We ran DD-r2SCAN on the tin-tungsten pair (Sn$_{\mathrm{Hf}}$–W$_{\mathrm{Hf}}$) in monoclinic hafnium dioxide (P2$_1$/c) (minimum-energy configuration at every charge state) (remark: not checked against measurements) and found that its lowest diagonal component of the elastic dipole tensor in its principal axes, for charge state +2 and a Fermi level at the valence band edge (positive if it swells the crystal) is -13.6 eV, its middle eigenvalue of the elastic dipole tensor, charge state +2, E$_F$ at the valence band maximum (positive for lattice expansion) is -6.9 eV and its elastic dipole tensor, max. principal value (q = +2, E$_F$ at VBM, > 0 for expansion) is 1.5 eV.

We ran HSE06 on nickel at an interstitial site (Ni$_{\mathrm{i}}$) in bixbyite indium sesquioxide (lowest-energy state along the hop path) (remark: the supercell may bias an open shell's anisotropy; not checked against measurements) and found that its lowest diagonal component of the elastic dipole tensor in its principal axes, for charge state +2 and a Fermi level at the valence band edge (positive if it swells the crystal) is 5.8 eV, its middle eigenvalue of the elastic dipole tensor, charge state +2, E$_F$ at the valence band maximum (positive for lattice expansion) is 5.8 eV and its elastic dipole tensor, max. principal value (q = +2, E$_F$ at VBM, > 0 for expansion) is 9.7 eV.

We ran DD-r2SCAN on a substitutional bismuth impurity at the tin site (Bi$_{\mathrm{Sn}}$) in rutile stannic oxide (minimum-energy configuration at every charge state) (remark: not checked against measurements) and found that its lowest diagonal component of the elastic dipole tensor in its principal axes, for charge state -1 and a Fermi level at the valence band edge (positive if it swells the crystal) is 16.0 eV, its middle eigenvalue of the elastic dipole tensor, charge state -1, E$_F$ at the valence band maximum (positive for lattice expansion) is 24.4 eV and its elastic dipole tensor, max. principal value (q = -1, E$_F$ at VBM, > 0 for expansion) is 26.4 eV.

When the beryllium-phosphorus pair (Be$_{\mathrm{Ga}}$–P$_{\mathrm{N}}$) in wurtzite gallium(III) nitride (P6$_3$mc) (minimum-energy configuration at every charge state) is calculated with HSE06 (remark: not checked against measurements), the lowest principal elastic dipole moment at charge 0 (positive sign: defect expands the lattice) is 5.9 eV, the median of the three elastic dipole tensor eigenvalues for the defect with charge 0 (positive when the crystal tends to expand) is 7.5 eV and the maximum eigenvalue of the elastic dipole tensor P$_{ij}$ for q = 0 (positive = expansive) is 8.9 eV.

We ran r2SCAN on the sulfur-vacancy pair (S$_{\mathrm{Si}}$–V$_{\mathrm{Si}}$) in 4H-carborundum (lowest-energy state along the hop path) (remark: a rival form or path lies close; the supercell may bias an open shell's anisotropy; not checked against measurements) and found that its lowest diagonal component of the elastic dipole tensor in its principal axes, for charge state +1 and a Fermi level at the valence band edge (positive if it swells the crystal) is -30.9 eV, its middle eigenvalue of the elastic dipole tensor, charge state +1, E$_F$ at the valence band maximum (positive for lattice expansion) is -7.3 eV and its elastic dipole tensor, max. principal value (q = +1, E$_F$ at VBM, > 0 for expansion) is 0.9 eV.

When Ga on Ge's site next to interstitial H in diamond-cubic Ge (Fd-3m) (in its lowest form at each charge) is calculated with DD-r2SCAN, the lowest principal elastic dipole moment at charge 0 (positive sign: defect expands the lattice) is 4.1 eV, the median of the three elastic dipole tensor eigenvalues for the defect with charge 0 (positive when the crystal tends to expand) is 4.1 eV and the maximum eigenvalue of the elastic dipole tensor P$_{ij}$ for q = 0 (positive = expansive) is 7.1 eV.

We ran HSE06 on the bismuth-nitrogen pair (Bi$_{\mathrm{Si}}$–N$_{\mathrm{i}}$) in elemental silicon-I (minimum-energy configuration at every charge state) and found that its lowest principal elastic dipole moment at charge 0 (positive sign: defect expands the lattice) is 9.5 eV, its median of the three elastic dipole tensor eigenvalues for the defect with charge 0 (positive when the crystal tends to expand) is 10.2 eV and its maximum eigenvalue of the elastic dipole tensor P$_{ij}$ for q = 0 (positive = expansive) is 22.3 eV.

We ran HSE06 on iron at an interstitial site (Fe$_{\mathrm{i}}$) in sinoite (disilicon dinitride oxide) (lowest-energy state along the hop path) (remark: the supercell may bias an open shell's anisotropy; not checked against measurements) and found that its lowest diagonal component of the elastic dipole tensor in its principal axes, for charge state +2 and a Fermi level at the valence band edge (positive if it swells the crystal) is -11.6 eV, its middle eigenvalue of the elastic dipole tensor, charge state +2, E$_F$ at the valence band maximum (positive for lattice expansion) is -10.0 eV and its elastic dipole tensor, max. principal value (q = +2, E$_F$ at VBM, > 0 for expansion) is -7.2 eV.

When the germanium-hafnium pair (Ge$_{\mathrm{Y}}$–Hf$_{\mathrm{Y}}$) in cubic yttrium(III) oxide (minimum-energy configuration at every charge state) is calculated with r2SCAN (remark: the supercell may bias an open shell's anisotropy; not checked against measurements), the lowest diagonal component of the elastic dipole tensor in its principal axes, for charge state -1 and a Fermi level at the valence band edge (positive if it swells the crystal) is -6.3 eV, the middle eigenvalue of the elastic dipole tensor, charge state -1, E$_F$ at the valence band maximum (positive for lattice expansion) is 2.3 eV and the elastic dipole tensor, max. principal value (q = -1, E$_F$ at VBM, > 0 for expansion) is 4.3 eV.

When the fluorine-silicon pair (F$_{\mathrm{O}}$–Si$_{\mathrm{Hf}}$) in zircon-type hafnium orthosilicate (minimum-energy configuration at every charge state) is calculated with HSE06 (remark: not checked against measurements), the lowest diagonal component of the elastic dipole tensor in its principal axes, for charge state -1 and a Fermi level at the valence band edge (positive if it swells the crystal) is 9.5 eV, the middle eigenvalue of the elastic dipole tensor, charge state -1, E$_F$ at the valence band maximum (positive for lattice expansion) is 14.1 eV and the elastic dipole tensor, max. principal value (q = -1, E$_F$ at VBM, > 0 for expansion) is 16.8 eV.

We ran HSE06 on the zinc-vacancy pair (Zn$_{\mathrm{Cu}}$–V$_{\mathrm{O}}$) in cubic dicopper oxide (Pn-3m) (minimum-energy configuration at every charge state) (remark: not checked against measurements) and found that its lowest diagonal component of the elastic dipole tensor in its principal axes, for charge state -1 and a Fermi level at the valence band edge (positive if it swells the crystal) is -9.2 eV, its middle eigenvalue of the elastic dipole tensor, charge state -1, E$_F$ at the valence band maximum (positive for lattice expansion) is -8.6 eV and its elastic dipole tensor, max. principal value (q = -1, E$_F$ at VBM, > 0 for expansion) is -6.6 eV.

We ran r2SCAN on the carbon-yttrium pair (C$_{\mathrm{O}}$–Y$_{\mathrm{Hf}}$) in ordered Hf$_{0.5}$Zr$_{0.5}$O$_2$ (Pc) (atomically ordered alloy, global-minimum geometry for each charge state q) (remark: the pair may not be bound; the supercell may bias an open shell's anisotropy; not checked against measurements) and found that its lowest diagonal component of the elastic dipole tensor in its principal axes, for charge state -2 and a Fermi level at the valence band edge (positive if it swells the crystal) is 13.1 eV, its middle eigenvalue of the elastic dipole tensor, charge state -2, E$_F$ at the valence band maximum (positive for lattice expansion) is 19.8 eV and its elastic dipole tensor, max. principal value (q = -2, E$_F$ at VBM, > 0 for expansion) is 23.5 eV.

We ran r2SCAN on the germanium-vacancy pair (Ge$_{\mathrm{Al}}$–V$_{\mathrm{Al}}$) in alpha-aluminium oxide (R-3c) (minimum-energy configuration at every charge state) (remark: the supercell may bias an open shell's anisotropy; not checked against measurements) and found that its lowest diagonal component of the elastic dipole tensor in its principal axes, for charge state -1 and a Fermi level at the valence band edge (positive if it swells the crystal) is 4.2 eV, its middle eigenvalue of the elastic dipole tensor, charge state -1, E$_F$ at the valence band maximum (positive for lattice expansion) is 6.0 eV and its elastic dipole tensor, max. principal value (q = -1, E$_F$ at VBM, > 0 for expansion) is 7.4 eV.

We ran r2SCAN on the vacancy-vacancy pair (V$_{\mathrm{Ga}}$–V$_{\mathrm{Sb}}$) in gallium(III) antimonide-I (minimum-energy configuration at every charge state) (remark: not checked against measurements) and found that its lowest principal elastic dipole moment at charge 0 (positive sign: defect expands the lattice) is -2.6 eV, its median of the three elastic dipole tensor eigenvalues for the defect with charge 0 (positive when the crystal tends to expand) is 1.0 eV and its maximum eigenvalue of the elastic dipole tensor P$_{ij}$ for q = 0 (positive = expansive) is 1.0 eV.

When Mg on Sc's site next to interstitial H in cubic Sc2O3 (Ia-3) (in its lowest form at each charge) is calculated with HSE06 (remark: the pair may not be bound; not checked against measurements), the lowest diagonal component of the elastic dipole tensor in its principal axes, for charge state -2 and a Fermi level at the valence band edge (positive if it swells the crystal) is 2.1 eV, the middle eigenvalue of the elastic dipole tensor, charge state -2, E$_F$ at the valence band maximum (positive for lattice expansion) is 4.0 eV and the elastic dipole tensor, max. principal value (q = -2, E$_F$ at VBM, > 0 for expansion) is 5.5 eV.

We ran HSE06 on the sulfur-vacancy pair (S$_{\mathrm{C}}$–V$_{\mathrm{C}}$) in cubic diamond (carbon) (minimum-energy configuration at every charge state) and found that its lowest diagonal component of the elastic dipole tensor in its principal axes, for charge state -2 and a Fermi level at the valence band edge (positive if it swells the crystal) is -4.0 eV, its middle eigenvalue of the elastic dipole tensor, charge state -2, E$_F$ at the valence band maximum (positive for lattice expansion) is 21.2 eV and its elastic dipole tensor, max. principal value (q = -2, E$_F$ at VBM, > 0 for expansion) is 21.2 eV.

When a substitutional platinum impurity at the gallium site (Pt$_{\mathrm{Ga}}$) in zincblende gallium(III) arsenide (F-43m) (minimum-energy configuration at every charge state) is calculated with r2SCAN (remark: the spin is unsure), the lowest diagonal component of the elastic dipole tensor in its principal axes, for charge state -1 and a Fermi level at the valence band edge (positive if it swells the crystal) is -2.7 eV, the middle eigenvalue of the elastic dipole tensor, charge state -1, E$_F$ at the valence band maximum (positive for lattice expansion) is -2.0 eV and the elastic dipole tensor, max. principal value (q = -1, E$_F$ at VBM, > 0 for expansion) is 4.7 eV.

We ran PBEsol on the titanium-vacancy pair (Ti$_{\mathrm{Be}}$–V$_{\mathrm{Be}}$) in wurtzite beryllia (lowest-energy state along the hop path) (remark: a rival form or path lies close; not checked against measurements) and found that its lowest principal elastic dipole moment at charge 0 (positive sign: defect expands the lattice) is 3.2 eV, its median of the three elastic dipole tensor eigenvalues for the defect with charge 0 (positive when the crystal tends to expand) is 12.6 eV and its maximum eigenvalue of the elastic dipole tensor P$_{ij}$ for q = 0 (positive = expansive) is 17.1 eV.

When the carbon-copper pair (C$_{\mathrm{O}}$–Cu$_{\mathrm{i}}$) in low quartz (silicon dioxide) (minimum-energy configuration at every charge state) is calculated with HSEsol (remark: not checked against measurements), the lowest diagonal component of the elastic dipole tensor in its principal axes, for charge state -1 and a Fermi level at the valence band edge (positive if it swells the crystal) is 1.7 eV, the middle eigenvalue of the elastic dipole tensor, charge state -1, E$_F$ at the valence band maximum (positive for lattice expansion) is 4.8 eV and the elastic dipole tensor, max. principal value (q = -1, E$_F$ at VBM, > 0 for expansion) is 9.2 eV.

When the hafnium-scandium pair (Hf$_{\mathrm{Al}}$–Sc$_{\mathrm{Al}}$) in 2H-aluminium nitride (minimum-energy configuration at every charge state) is calculated with r2SCAN (remark: not checked against measurements), the lowest principal elastic dipole moment at charge 0 (positive sign: defect expands the lattice) is 19.1 eV, the median of the three elastic dipole tensor eigenvalues for the defect with charge 0 (positive when the crystal tends to expand) is 22.0 eV and the maximum eigenvalue of the elastic dipole tensor P$_{ij}$ for q = 0 (positive = expansive) is 24.7 eV.

We ran r2SCAN on the gallium-hydrogen pair (Ga$_{\mathrm{Mg}}$–H$_{\mathrm{i}}$) in cubic magnesia (Fm-3m) (minimum-energy configuration at every charge state) (remark: the pair may not be bound; not checked against measurements) and found that its lowest diagonal component of the elastic dipole tensor in its principal axes, for charge state +2 and a Fermi level at the valence band edge (positive if it swells the crystal) is 2.4 eV, its middle eigenvalue of the elastic dipole tensor, charge state +2, E$_F$ at the valence band maximum (positive for lattice expansion) is 8.1 eV and its elastic dipole tensor, max. principal value (q = +2, E$_F$ at VBM, > 0 for expansion) is 8.1 eV.

When the hafnium-hydrogen pair (Hf$_{\mathrm{La}}$–H$_{\mathrm{i}}$) in hexagonal lanthanum(III) oxide (P-3m1) (minimum-energy configuration at every charge state) is calculated with HSE06 (remark: not checked against measurements), the lowest diagonal component of the elastic dipole tensor in its principal axes, for charge state +2 and a Fermi level at the valence band edge (positive if it swells the crystal) is -3.3 eV, the middle eigenvalue of the elastic dipole tensor, charge state +2, E$_F$ at the valence band maximum (positive for lattice expansion) is 0.5 eV and the elastic dipole tensor, max. principal value (q = +2, E$_F$ at VBM, > 0 for expansion) is 5.3 eV.

When a substitutional sulfur dopant (S$_{\mathrm{Ni}}$) in fcc nickel is calculated with PBEsol (remark: the same calculation in RPBE missed its lab check), the P$_{min}$, lowest principal value of the elastic dipole tensor P$_{ij}$ (P > 0 for expansion) is 1.3 eV, the middle principal value of the elastic dipole tensor P$_{ij}$ (positive = expands the crystal) is 1.3 eV and the highest principal component of the elastic dipole tensor, P$_{max}$ (positive for expansion of the host) is 1.8 eV.

We ran HSE06 on the tantalum-oxygen pair (Ta$_{\mathrm{Zr}}$–O$_{\mathrm{i}}$) in monoclinic zirconium oxide (minimum-energy configuration at every charge state) (remark: not checked against measurements) and found that its lowest diagonal component of the elastic dipole tensor in its principal axes, for charge state -1 and a Fermi level at the valence band edge (positive if it swells the crystal) is -8.8 eV, its middle eigenvalue of the elastic dipole tensor, charge state -1, E$_F$ at the valence band maximum (positive for lattice expansion) is -4.2 eV and its elastic dipole tensor, max. principal value (q = -1, E$_F$ at VBM, > 0 for expansion) is 1.8 eV.

When the beryllium-vacancy pair (Be$_{\mathrm{B}}$–V$_{\mathrm{As}}$) in zincblende boron monoarsenide (minimum-energy configuration at every charge state) is calculated with DD-r2SCAN (remark: not checked against measurements), the lowest principal elastic dipole moment at charge 0 (positive sign: defect expands the lattice) is -6.8 eV, the median of the three elastic dipole tensor eigenvalues for the defect with charge 0 (positive when the crystal tends to expand) is 0.7 eV and the maximum eigenvalue of the elastic dipole tensor P$_{ij}$ for q = 0 (positive = expansive) is 0.7 eV.

When C on Si's site next to Ti on Si's site in beta-Si3N4 (P63/m) (in its lowest form at each charge) is calculated with r2SCAN (remark: not checked against measurements), the lowest principal elastic dipole moment at charge 0 (positive sign: defect expands the lattice) is -13.2 eV, the median of the three elastic dipole tensor eigenvalues for the defect with charge 0 (positive when the crystal tends to expand) is -4.5 eV and the maximum eigenvalue of the elastic dipole tensor P$_{ij}$ for q = 0 (positive = expansive) is -1.9 eV.

We ran r2SCAN on a substitutional silicon impurity at the phosphorus site (Si$_{\mathrm{P}}$) in zincblende gallium(III) phosphide (F-43m) (minimum-energy configuration at every charge state) (remark: not checked against measurements) and found that its lowest principal elastic dipole moment at charge 0 (positive sign: defect expands the lattice) is -2.0 eV, its median of the three elastic dipole tensor eigenvalues for the defect with charge 0 (positive when the crystal tends to expand) is 4.3 eV and its maximum eigenvalue of the elastic dipole tensor P$_{ij}$ for q = 0 (positive = expansive) is 4.3 eV.

When the yttrium-yttrium pair (Y$_{\mathrm{Zr}}$–Y$_{\mathrm{Zr}}$) in tetragonal zirconium orthosilicate (I4$_1$/amd) (minimum-energy configuration at every charge state) is calculated with r2SCAN (remark: the pair may not be bound; not checked against measurements), the lowest diagonal component of the elastic dipole tensor in its principal axes, for charge state -2 and a Fermi level at the valence band edge (positive if it swells the crystal) is 23.4 eV, the middle eigenvalue of the elastic dipole tensor, charge state -2, E$_F$ at the valence band maximum (positive for lattice expansion) is 23.5 eV and the elastic dipole tensor, max. principal value (q = -2, E$_F$ at VBM, > 0 for expansion) is 27.2 eV.

We ran DD-r2SCAN on the beryllium-magnesium pair (Be$_{\mathrm{In}}$–Mg$_{\mathrm{In}}$) in zincblende indium(III) phosphide (F-43m) (minimum-energy configuration at every charge state) (remark: the pair may not be bound) and found that its lowest diagonal component of the elastic dipole tensor in its principal axes, for charge state -2 and a Fermi level at the valence band edge (positive if it swells the crystal) is -12.1 eV, its middle eigenvalue of the elastic dipole tensor, charge state -2, E$_F$ at the valence band maximum (positive for lattice expansion) is -11.8 eV and its elastic dipole tensor, max. principal value (q = -2, E$_F$ at VBM, > 0 for expansion) is -11.4 eV.

When chromium at an interstitial site (Cr$_{\mathrm{i}}$) in rutile germanium oxide (P4$_2$/mnm) (lowest-energy state along the hop path) is calculated with PBEsol (remark: a rival form or path lies close; the supercell may bias an open shell's anisotropy; not checked against measurements), the lowest diagonal component of the elastic dipole tensor in its principal axes, for charge state +3 and a Fermi level at the valence band edge (positive if it swells the crystal) is 12.3 eV, the middle eigenvalue of the elastic dipole tensor, charge state +3, E$_F$ at the valence band maximum (positive for lattice expansion) is 19.7 eV and the elastic dipole tensor, max. principal value (q = +3, E$_F$ at VBM, > 0 for expansion) is 37.2 eV.